DFT results

compound  system  method  remark  Hf 4f7/2 BE (vs. E_vac of the adsorbate-free surface, one-point calibration to experiment) [eV]
amorphous HfO2 with 6.7 F per nm²  surface Hf atom (bonded to 5 O and F, and to N of the adsorbate; 3.4 Å below the adsorbate-free surface's top heavy atom) beside intact adsorbed NF3, coverage 0.84 per nm²  r2SCAN ΔSCF on r2SCAN+rVV10 geometries  its lab check passed, but had no case like this; one small patch, and a learned potential made the glass; the surface is metastable, as it has a lower form; its calibration, in a metal, may not carry over; at best metastable, as a reacted form is lower; less sure for a transition metal in a compound  22.57